DFT results

When Y6PtTe5 in P-3m1, #164 is calculated with DFT-HSE06, the computed band gap is 0.00 eV.

We ran DFT-r2SCAN on Ta7Nb2Te in P21/c, #14 and found that its formation energy is -0.06 eV/atom.

We ran DFT-r2SCAN on Sc3TiTa4C8 in R-3m and found that its density is 9.12 g/cm³, its energy above competing phases is 6 meV/atom, its cohesive energy is 7.69 eV/atom and its states at Fermi level is 0.16 per eV per atom.

We ran DFT-r2SCAN on the (110) surface of Ta3Ge in I-4 and found that its work function is 3.88 eV.

We ran DFT-r2SCAN on Nb4VS4 in I4/m, #87 and found that its formation energy is -1.04 eV/atom.

When Li6PbZnGa4F24 in P312 is calculated with r²SCAN+rVV10, the net magnetic moment is 0.00 μB/atom.

We ran DFT-r2SCAN on ordered Hf0.5Ti0.5Al in I4/mmm, #139 and found that its bulk modulus is 117 GPa.

When Ca7La5Os4O24 in P1 is calculated with DFT-r2SCAN, the formation energy is -2.76 eV/atom.

When the (0001) face of Hf2HgSnB3 in P-3m1, #164 is calculated with DFT-r2SCAN, the surface energy is 0.03 J/m2.

We ran r²SCAN+rVV10 on Zr6Al6C9Sb2 in R-3m and found that its volume is 14.2 Å³/atom.

We ran DFT-r2SCAN on Li5AlF8 in P63mc and found that its bulk modulus is 66 GPa.

When Ba12TiO8(O2)6 in P-4, #81 is calculated with DFT-r2SCAN, the formation energy is -2.35 eV/atom.

When YWB4 in Pbam is calculated with DFT-HSE06, the computed band gap is 0.42 eV.

When the (110) face of NiGe2O6 in P42/mnm, #136 is calculated with HSE06, as a correction to r²SCAN+rVV10, the ionisation energy by HSE06 is 9.14 eV and the electron affinity by HSE06 at the most stable face is 7.48 eV.

When CsCl-type CsI in Pm-3m is calculated with EOM-CCSD, the mean energy of the F centre's absorption band by EOM-CCSD is 2.25 eV, the photon energy of the lowest part of the F centre's band by EOM-CCSD is 2.25 eV and the splitting of the F centre's band by EOM-CCSD is 0.00 eV.

When inverse trirutile Cr2WO6 is calculated with r²SCAN+U, the density is 6.81 g/cm³ and the energy above competing phases is -19 meV/atom. Experiment gives it a density of 6680 kg/m³, or 6.68 g/cm³.